First-principles data

We ran DFT-HSE06 on the point defect La(In) in indium arsenide (neutral) (remark: from a small supercell, whose images affect the defect strongly) and found that its isotropic on-site force constant of La is 8.2 eV/Å².